- Sr2MgOsO6 (I4/m): hybrid DFT (HSE06) magnetic moment 0.00 Bohr magnetons per atom
- tetragonal LaAuSi (I41md): DFT-PBE magnetic moment 0.00 Bohr magnetons per atom
- rhombohedral Ge2O3 (R-3c): DFT (r2SCAN) magnetic moment 0.00 Bohr magnetons per atom
- Cu2ZnO2 (P41212): DFT (r2SCAN) magnetic moment 0.00 Bohr magnetons per atom
- cubic Li2RhPd (Fm-3m): DFT-PBE magnetic moment 0.00 Bohr magnetons per atom
- tetragonal CaBeCl4 (I41/a): PBE0 magnetic moment 0.00 Bohr magnetons per atom
- orthorhombic Li2AgNbO4 (Pmn21): DFT (r2SCAN) magnetic moment 0.00 Bohr magnetons per atom
- monoclinic AgTe3 (P21/c): DFT (r2SCAN) magnetic moment 0.00 Bohr magnetons per atom
- Li2MgGe (Fm-3m): DFT-PBE magnetic moment 0.00 Bohr magnetons per atom
- hexagonal GdNiAs (P63/mmc): DFT (r2SCAN) magnetic moment 2.40 Bohr magnetons per atom
- Li4NBr (R-3m): r2SCAN+rVV10 magnetic moment 0.00 Bohr magnetons per atom
- monoclinic LiCuCoF6 (Pc): DFT (r2SCAN) magnetic moment 0.00 Bohr magnetons per atom
- VN2F2 (P4/mmm): r2SCAN+rVV10 magnetic moment 0.00 Bohr magnetons per atom
- monoclinic BPH3F5 (P21/m): r2SCAN+D4 magnetic moment 0.00 Bohr magnetons per atom
- orthorhombic SmTmO3 (Pnma): DFT-PBE (remark: 4f moments left out) magnetic moment 0.00 Bohr magnetons per atom
- orthorhombic CsAgAt2 (Cmcm): r2SCAN+rVV10 magnetic moment 0.00 Bohr magnetons per atom
- hexagonal Ba5Mo2Tc2O15 (P63/mmc): r2SCAN+U magnetic moment 0.00 Bohr magnetons per atom
- YMg3N3 (P63/mmc): DFT (r2SCAN) magnetic moment 0.00 Bohr magnetons per atom
- beta2-Na2ThF6: PBE0 magnetic moment 0.00 Bohr magnetons per atom
- tetragonal In2IBr (P4/mmm): DFT-PBE magnetic moment 0.00 Bohr magnetons per atom
- rhombohedral Fe12As5 (R32): DFT (r2SCAN) magnetic moment 1.69 Bohr magnetons per atom
- Na3BiMg2O6 (C2/m): DFT (r2SCAN) magnetic moment 0.00 Bohr magnetons per atom
- tetragonal Rb2GeI2Cl4 (I4/mmm): r2SCAN+rVV10 magnetic moment 0.00 Bohr magnetons per atom
- NaZnSb (Pnma): DFT-PBE magnetic moment 0.00 Bohr magnetons per atom
- orthorhombic Cu5Zn2O8 (Immm): DFT (r2SCAN) magnetic moment 0.06 Bohr magnetons per atom
- KAgTe (P63/mmc): DFT (r2SCAN) magnetic moment 0.00 Bohr magnetons per atom
- hexagonal CaPdSb (P63/mmc): DFT (r2SCAN) magnetic moment 0.00 Bohr magnetons per atom
- tetragonal AgInTe2 (P-4m2): hybrid DFT (HSE06) magnetic moment 0.00 Bohr magnetons per atom
- hexagonal BaBeTiO4 (P63): DFT (r2SCAN) magnetic moment 0.00 Bohr magnetons per atom
- hexagonal Li4CaAs2 (P63/mmc): DFT (r2SCAN) magnetic moment 0.00 Bohr magnetons per atom
- tetragonal Ag2BeF4 (P-42m): DFT (r2SCAN) magnetic moment 0.00 Bohr magnetons per atom
- tetragonal Th3PaO8 (I4/mmm): DFT (r2SCAN) (remark: the magnetic order is undecided) magnetic moment 0.08 Bohr magnetons per atom